Task: estimate the PBE result for AuCu3-type LaBi3.
Answer: Poisson's ratio (Hill average) 0.407